Computed values

compound, symmetry, method, result
La4NiGa, P21/m, DFT-r2SCAN, lanthanum 5d density of states at the Fermi energy per eV per lanthanum atom 0.69; lanthanum 4f density of states at the Fermi energy per eV per lanthanum atom 0.078; nickel 3d density of states at the Fermi energy per eV per nickel atom 0.20; gallium 4s density of states at the Fermi energy per eV per gallium atom 0.021; gallium 4p density of states at the Fermi energy per eV per gallium atom 0.50
CaEuU2O8, R-3m, DFT-r2SCAN, mean atomic volume 13.0 Å³ per atom